DFT (LDA) gives an α-In2Se3-type monolayer of In2Se3 (at -4% biaxial strain, in a form with sixfold metals and the middle anion off-centre, on the polar form's lattice) (remark: not checked against measurements) an energy relative to the polar form of -122.22 meV per 5-atom cell. B3LYP-D4/C-PCM with no outer waters gives [In(C2H4NO2)3] dissolved in water (distorted octahedral, singlet, ligand bound by 3 amine N and 3 carboxyl O; ligand, in any protonation state: glycinate) a bond length from In to the ligand's carboxyl O of 2.200 Å, a shortest bond length from In to the ligand's amine N of 2.264 Å and a longest bond length from In to the ligand's amine N of 2.276 Å. DFT-HSE06 gives Sn on Hf's site next to Sn on Hf's site in monoclinic HfO2 (P21/c) (charge -1, spin 1/2, about C1 symmetry, nucleus: Sn with 6 O at 2.03 to 2.21 Å, part of the defect, 4.0 Å from the atom with the most spin) (remark: this charge is never the stable one; the isotropic part lacks core polarization) a principal ¹¹⁹Sn hyperfine value (smallest in size) of -643 MHz, a principal ¹¹⁹Sn hyperfine value (middle in size) of -643 MHz and a principal ¹¹⁹Sn hyperfine value (largest in size) of -665 MHz. DFT-PBEsol gives the band of the symmetric Si-O stretch of O bonded to C and Si (mixed with the motion of the slab's own bonds; the lower in wavenumber of 2 such; one mode per cell) at the reacting site after the step N-H* + Si(nPr)(OMe)3 → N-Si(nPr)(OMe)2* + MeOH on β-Si3N4(0001) with 6.0 NH2 and 6.0 NH per nm² (1.5 nm² cell) (remark: not checked against measurements; the product may have lower forms; less sure, as it couples to atoms that were held) an infrared intensity (per cell, field normal to the surface) of 10 km/mol.